[scalar-relativistic PBE0] an isolated pair of neutral Se and Pd atoms, lowest electronic state found, head-on collision, by centre-of-mass energy (remark: not checked against measurements): distance of closest approach at 1000 eV = 0.640 Å, distance of closest approach at 3000 eV = 0.4611 Å
[scalar-relativistic Hartree-Fock] an isolated pair of neutral Xe and Re atoms, lowest electronic state found, head-on collision, by centre-of-mass energy (remark: not checked against measurements): distance of closest approach at 300 eV = 1.027 Å, distance of closest approach at 1000 eV = 0.763 Å, distance of closest approach at 3000 eV = 0.560 Å
[scalar-relativistic PBE0] chlorine–rubidium neutral-atom pair in isolation, lowest electronic state found, head-on collision, vs. center-of-mass energy (remark: not checked against measurements): distance of closest approach at 1000 eV = 0.533 Å, distance of closest approach at 3000 eV = 0.3581 Å
[scalar-relativistic r2SCAN] an isolated pair of neutral V and Sr atoms, lowest electronic state found, head-on collision, by centre-of-mass energy (remark: not checked against measurements; r2SCAN's free V atom has a configuration that isn't the lowest in CCSD(T)): distance of closest approach at 1 eV = 2.031 Å, distance of closest approach at 3 eV = 1.841 Å, distance of closest approach at 10 eV = 1.586 Å, distance of closest approach at 30 eV = 1.330 Å, distance of closest approach at 100 eV = 1.048 Å, distance of closest approach at 300 eV = 0.810 Å
[scalar-relativistic Hartree-Fock] neon–lead neutral-atom pair in isolation, lowest electronic state found, head-on collision, vs. center-of-mass energy (remark: not checked against measurements; lacks spin-orbit coupling, which matters here): distance of closest approach at 1 eV = 2.169 Å, distance of closest approach at 3 eV = 1.866 Å, distance of closest approach at 10 eV = 1.556 Å, distance of closest approach at 30 eV = 1.295 Å, distance of closest approach at 100 eV = 1.024 Å
[scalar-relativistic r2SCAN] zinc–molybdenum neutral-atom pair in isolation, lowest electronic state found, head-on collision, vs. center-of-mass energy (remark: not checked against measurements): distance of closest approach at 1000 eV = 0.609 Å, distance of closest approach at 3000 eV = 0.4327 Å
[scalar-relativistic PBE0] an isolated pair of neutral Ar and Ni atoms, lowest electronic state found, head-on collision, by centre-of-mass energy (remark: not checked against measurements): distance of closest approach at 1 eV = 1.950 Å, distance of closest approach at 3 eV = 1.666 Å, distance of closest approach at 10 eV = 1.404 Å, distance of closest approach at 30 eV = 1.167 Å, distance of closest approach at 100 eV = 0.900 Å, distance of closest approach at 300 eV = 0.693 Å
[scalar-relativistic ωB97M-V] an isolated pair of neutral H and Cr atoms, lowest electronic state found, head-on collision, by centre-of-mass energy (remark: not checked against measurements): distance of closest approach at 1 eV = 1.115 Å, distance of closest approach at 3 eV = 1.024 Å, distance of closest approach at 10 eV = 0.845 Å, distance of closest approach at 30 eV = 0.638 Å, distance of closest approach at 100 eV = 0.434 Å, distance of closest approach at 300 eV = 0.2818 Å
[scalar-relativistic MP2] magnesium–barium neutral-atom pair in isolation, lowest electronic state found, head-on collision, vs. center-of-mass energy (remark: not checked against measurements): distance of closest approach at 1 eV = 2.946 Å, distance of closest approach at 3 eV = 2.408 Å, distance of closest approach at 10 eV = 1.830 Å, distance of closest approach at 30 eV = 1.455 Å, distance of closest approach at 100 eV = 1.070 Å, distance of closest approach at 300 eV = 0.788 Å
[scalar-relativistic LDA] an isolated pair of neutral N and Se atoms, lowest electronic state found, head-on collision, by centre-of-mass energy (remark: not checked against measurements): distance of closest approach at 1 eV = 1.271 Å, distance of closest approach at 3 eV = 1.235 Å, distance of closest approach at 10 eV = 1.147 Å, distance of closest approach at 30 eV = 1.010 Å, distance of closest approach at 100 eV = 0.806 Å, distance of closest approach at 300 eV = 0.589 Å
[scalar-relativistic MP2] vanadium–krypton neutral-atom pair in isolation, lowest electronic state found, head-on collision, vs. center-of-mass energy (remark: not checked against measurements): distance of closest approach at 1 eV = 2.201 Å, distance of closest approach at 3 eV = 1.947 Å, distance of closest approach at 10 eV = 1.641 Å, distance of closest approach at 30 eV = 1.355 Å, distance of closest approach at 100 eV = 1.054 Å, distance of closest approach at 300 eV = 0.806 Å
[scalar-relativistic PBE0] hydrogen–lutetium neutral-atom pair in isolation, lowest electronic state found, head-on collision, vs. center-of-mass energy (remark: not checked against measurements): distance of closest approach at 1000 eV = 0.2205 Å, distance of closest approach at 3000 eV = 0.1266 Å